Calculated properties

Cs2Cu2TiS4 (P42/mcm) was studied in HSEsol, where its calculated band-gap energy equals 2.4 eV.

In2AgS3Cl (R-3m) was studied in DD-r2SCANH with spin-orbit coupling, where its calculated band-gap energy equals 2.4 eV.

BaCa(CO3)2 (P21/m) was studied in evGW0, where its calculated band-gap energy equals 8.5 eV.

Within hybrid DFT (HSE06), BaGe2S4 (C2) is found to have a calculated band-gap energy of 2.5 eV.